Computed values

Within HSE06, InGaSeTe (P3m1, trigonal) is found to have a theoretical smallest valence-to-conduction band gap at the same k-point of 0.839 eV.